Computed values

crystal & case & theory & remark & result \\
\hline
methyl-terminated amorphous SiO2 with residual OH (2.8 Si-CH3 and 1.4 OH per nm²), a model of SiOCH & bis(ethylcyclopentadienyl)ruthenium adsorbed on a full inhibitor layer of butyltrihydroxysilane (bound by Si(nBu)(OH)3 → SiC4H11O3* + H*; 2.8 per nm²), 1.45 nm² supercell & transition-state theory on HSE06-D3(BJ)//r2SCAN+rVV10 & not checked against measurements; one patch of a glass that a learned potential made; the slab may have a lower form; with estimated vibrations & Arrhenius activation energy of molecular desorption at 250 °C 0.71 eV; common logarithm of k_des in s⁻¹ for the molecularly adsorbed species leaving intact at 150 °C 9.8; common logarithm of k_des in s⁻¹ for the molecularly adsorbed species leaving intact at 250 °C 11.4; common logarithm of k_des in s⁻¹ for the molecularly adsorbed species leaving intact at 350 °C 12.5 \\
the reaction CCHCHCHC* + O* → CCHCCHC* + OH* on Ru(0001) & - & rev-vdW-DF2 & the barrier may be too low, as DFT didn't follow the whole path & TS C···H distance (bond cleavage) 1.80 Å; d(H–O) at the transition state for the incipient bond 1.06 Å; absolute value of the transition-state imaginary frequency, frozen slab 46 cm^-1; q_Bader(ads) at the TS -1.70 e; ZPE correction to Ea,fwd -0.15 eV \\
InGaZnO4 (amorphous, quench rate = 270 K/ps) & O atom (bonded to 2 In and 2 Ga at 1.86 to 2.26 Å), pristine, quenched model 1 & r2SCAN with semicore states & such values missed their lab check; a learned potential made the glass; the sign means little, as η is near 1 & ¹⁷O QCC (C_Q) 2.37 MHz \\
4H-SiC & B_C–F_C center, 4H polytype, charge +2, Cs symmetry, local vibrational mode: the 2nd highest of 2, in a phonon gap & HSE06 at r2SCAN's lattice & its lab check passed, but had no case like this & harmonic vibrational frequency 716 cm^-1 \\